Simulation summary

compound, system, functional, remark, "NH₂-radical binding energy (bound if >0), q = 0 before and after binding [eV]", "binding energy of NH₂ (positive for bound) referenced to the free NH₂ radical, EF at the valence-band maximum of In₀.₅Ga₀.₅As [eV]", "Eb relative to an isolated NH₂ radical (positive if bound), EF at midgap of In₀.₅Ga₀.₅As [eV]", "binding energy (positive if bound) relative to a free NH₂ radical, Fermi level at the CBM of In₀.₅Ga₀.₅As [eV]"
Ga dangling bond (backed by two As and one O) with added NH2 near the interface of Al2O3 on cation-terminated In0.5Ga0.5As(001), "in In₀.₅Ga₀.₅As, 0.3 Å from the lower cation-terminated In₀.₅Ga₀.₅As(001)/Al₂O₃ interface (no. 2)", HISS, "one site in one model; the site was built around H, so may be tight; a lower structure may be missing; the passivant also bonds to other atoms; not checked against measurements", 3.52, 2.13, 2.54, 2.96